First-principles data

rutile GeO₂, Si at the O position (Si_{O}) by HSE => distance between Si and its nearest neighbor O in the +6 charge state 1.68 angstrom, silicon displacement from the lattice site in the +6 charge state 1.56 angstrom
AbC AcB antiparallel stacking of bilayer CdI₂-type CaCl₂, sites lettered from the bottom, anions in capitals by rev-vdW-DF2 (remark: not checked against measurements) => Ev vs. top-surface vacuum level -8.199 eV, EC − E_vac,top -2.753 eV
Nb-O bond breaking by HCl(aq) in Nb₂O₅ modeled as a NbO(OH)₂-ONbO(OH)₂ cluster, 3 further explicit waters, etchant at 1 mol/L, its parts already together, a path on which the metal first binds the new group by ωB97M-V/C-PCM//B3LYP-D4 (remark: this method missed its lab check; includes the metal's uptake of water; the metal may hold too few waters; forms with a further bridge, which can be much lower, were left out) => G_rel of the 1st TS (forming Nb–Cl bond, 25 °C, zero at separated reactants) -67.9 kJ mol⁻¹, G(intermediate) − G(separated reactants) at 25 °C (bond intact, new non-aqua ligand on the metal) -87.2 kJ mol⁻¹, G(TS2) − G(separated reactants) for the Nb–O bond-breaking step at 25 °C -45.4 kJ mol⁻¹, G_rel of the product complex (25 °C, reference: infinitely separated reactants) -59.4 kJ mol⁻¹
α-cristobalite SiO₂(101) surface with 4.9 single silanol groups per nm², band of the rock of CH3 bonded to C (mixed with the Hf-N stretch of N bonded to two C and Hf; symmetric N-C stretch of CH2 bonded to C and N; the 5th highest in wavenumber of 7 such; one mode per cell) at the reacting site after the step O-H* + Hf(NEt2)4 → O-Hf(NEt2)3* + HNEt2, 1.6 nm² cell by rev-vdW-DF2 (remark: such values missed their lab check in r2SCAN+rVV10; the product may have lower forms) => harmonic normal-mode frequency 582 cm⁻¹
BN (space group F-43m), Be on B's site next to Be on B's site, charge 0 by r²SCAN (remark: the ground state's spin is unsure) => atoms-in-molecules (AIM) charge of one nitrogen atom 1.1 Å from the defect's center -2.08 e, 4-atom average of the N net atomic charge (Bader) at 2.1 Å from the defect center -2.23 e, 2-atom average of the B net atomic charge (Bader) at 2.2 Å from the defect center 2.20 e, 2-atom average of the N net atomic charge (Bader) at 2.8 Å from the defect center -2.12 e, atoms-in-molecules (AIM) charge of one boron atom 2.9 Å from the defect's center 2.20 e, 3-atom average of the B net atomic charge (Bader) at 3.3 Å from the defect center 2.20 e
the reaction Ru(PF3)* → Ru* + PF3* on Al/Ru-terminated RuAl(110) by rev-vdW-DF2 (remark: this method missed its lab check) => Ea from the adsorbed reactant 0.29 eV
baddeleyite-type HfO₂, Sn–Zr defect pair (Sn_{Hf}–Zr_{Hf}), charge -1, spin 1/2, about C1 symmetry, nucleus: O with 3 Hf at 2.10 to 2.21 Å and 1 Sn at 2.35 Å, 2.35 Å from the atom with the most spin by HSE (remark: this charge is never the stable one) => p-projected spin magnetization within the atom's PAW sphere 0.029 electrons
Al2O3 on In0.5Ga0.5As(110), Ga dangling bond (backed by three As) with Si in place of the Ga (charge +2; 1.4 Å into the In0.5Ga0.5As from the interface; nearest its centre are Si at 0.0 Å, As at 2.3 Å and As at 2.3 Å) in a stack by PBEsol on HSE06 geometries (remark: atoms' shifts narrowly missed their lab check; one small model of the interface; the alloy is an ordered stand-in) => initial-state As 3d core-level shift (CLS) in binding energy due to the defect for a single atom at 2.3 Å from its centre (3rd highest in value of 3 inequivalent sites there) 0.91 eV, initial-state As 3d BE shift due to the defect for the atom with the 2nd highest of 3 distinct values 2.3 Å from its center 1.01 eV, defect-induced ΔEB(As 3d) (initial state, one atom 2.3 Å from the defect center, highest of 3 distinct values there) 1.08 eV, defect-induced ΔEB(In 3d) (initial state, averaged over 2 atoms 3.6 Å from the defect center) 0.56 eV, initial-state shift in the 2p binding energy of one gallium atom caused by the defect centered 3.7 Å away 0.56 eV, defect-induced ΔEB(Ga 2p) (initial state, averaged over 2 atoms 4.1 Å from the defect center) 0.62 eV
oxidation of the Si-Si linkage in Si(SiH₃)(OH)₂-SiH₃ (a molecular model of silicon) in aqueous media with H₂O₂ as the oxidant, 2 further explicit waters, etchant at 1 mol/L, multistep oxidation by DLPNO-CCSD(T)/CBS//B3LYP-D4 plus ωB97M-V/SMD solvation (remark: this method missed its lab check) => Gibbs energy of activation at 25 °C taken as the largest increase from the reactants or any preceding minimum 90.6 kJ mol⁻¹, log10 of the pseudo-first-order Eyring rate constant per bond in s⁻¹ at 25 °C and 1 mol/L etchant -3.1
N_O near the a-Al₂O₃/a-InGa₃Zn₂O₈ interface, 0.2 Å into the amorphous InGa3Zn2O8 from interface 1 by HISS (remark: one site in one model; a nearby site is lower; a lower state of another sort isn't counted; includes a wider rearrangement of the stack; an unsure charge correction; the same calculation in HSE06 missed its lab check) => (+5/+4) charge transition level above the VBM of amorphous InGa₃Zn₂O₈ 1.72 eV, (+4/+3) charge transition level above the VBM of amorphous InGa₃Zn₂O₈ 2.24 eV
amorphous In-Zn oxide (In:Zn = 1:5), O atom (bonded to 2 In and 2 Zn; 3.45 Å from the defect) at an O vacancy holding one H (charge +1; as H on metal; the missing O was bonded to 4 Zn; nearest metals Zn at 1.9 Å, Zn at 1.9 Å, Zn at 2.1 Å, Zn at 2.6 Å and Zn at 3.2 Å) by r²SCAN (remark: not checked against measurements; a learned potential made the glass; without the cell's charged background, about 0.2 eV higher per unit of positive charge; with the core hole its sign may differ) => initial-state chemical shift of the O 1s binding energy from its mean in the defect-free film 0.78 eV, initial-state O 1s core-level binding energy shift relative to the same atom in the defect-free structure 0.12 eV
orthorhombic Sb2Se3 (space group Pnma), Ta on Sb's site, on the 4c site with 5 Se neighbours at a mean 2.84 Å, in the growth that favours it most, with chemical potentials relative to the elements of -1.85 eV for Ta and 0 eV for Sb by r2SCAN+rVV10 with HSE06 band edges (remark: not checked against measurements) => defect formation energy at the valence band maximum (q = +2) -0.45 eV, defect formation energy at the valence band maximum (q = +1) 0.66 eV, defect formation energy at the valence band maximum (q = -1) 3.03 eV, defect formation energy at the valence band maximum (q = -2) 4.03 eV